Calculated properties

DFT (r2SCAN) predicts that Fe3NiAl4 (P2/m, No. 10) has a mean Bader charge (Fe) of -1.52 e, a mean Bader charge (Ni) of -1.84 e and a mean Bader charge (Al) of 1.60 e.

DFT (r2SCAN) predicts that Y2Cu3Zn5 (P-4m2, No. 115) has a mean Bader charge (Y) of 1.73 e, a mean Bader charge (Cu) of -0.60 e and a mean Bader charge (Zn) of -0.33 e.